| formula | symmetry | system | method | remark | result | experiment |
|---|---|---|---|---|---|---|
| chalcopyrite CuBSe2 | I-42d | - | PET-OMat-S (machine-learned potential) | - | lowest optical phonon at the zone centre (negative if imaginary) 70.40 cm⁻¹ | - |
| LaScO3 | R-3 | - | r²SCAN | - | static dielectric constant 22.3 | LaScO3 (Pnma): static permittivity 30 (298 K) |
| F$_6$SrZn$_2$ | P-31m | uniaxially strained by -2% along [1-100] | r²SCAN | without LO-TO splitting | highest zone-center phonon 452 cm-1 | - |
| BiSbSr$_2$Zn | Pmmn | - | PET-OMAD-S+D3(BJ) (machine-learned potential) | - | lowest optical phonon at the zone centre (negative if imaginary) 31.96 cm⁻¹ | - |
| HfMo$_2$Nb | Pm | same cell size and shape as TiNbMo$_2$ | revTPSS | - | density of states within about 0.2 eV of the Fermi level 0.922 states/eV per atom; mean Fermi velocity 4.680 10⁵ m/s | - |
| ZrSSe | P3m1 | +3% biaxial strain in the (0001) plane | r2SCAN+D3(BJ) | - | lattice constant a 3.839 Å; lattice constant c 5.921 Å; density 4.444 g/cm³; mean distance to the nearest neighbour 2.628 Å; shortest distance from Zr to its first shell of neighbours 2.584 Å; longest distance from Zr to its first shell of neighbours 2.717 Å | - |
| ordered Ge$_{0.5}$Si$_{0.5}$O$_2$ | Cmmm | +2% equibiaxial strain in (001), other strain components zero | LDA | - | computed band gap 2.68 eV | - |
| CaCdHN | P6$_3$mc | - | PBEsol | - | electron effective mass 0.23 m_e | - |
| Pb$_3$Se$_4$Sn$_2$Te | R3m | - | HISS | doubtful: the cell's symmetry or starting geometry may have kept it from a lower structure | computed band gap 0.66 eV | - |
| ordered Sn$_{0.2}$Ge$_{0.4}$Si$_{0.4}$ | R3m | - | LDA | doubtful: it includes the strain energy of another functional's geometry | formation energy 0.10 eV/atom | - |
| AsBi$_2$SbSr$_4$Zn$_2$ | Cm | - | optB88-vdW | doubtful: it includes the strain energy of another functional's geometry | formation energy -0.85 eV/atom | - |
| Tl3Ga3SeS2Te3 | P1 | at 2 GPa | r2SCAN+D3(BJ) | - | volume 25.8 Å³/atom | - |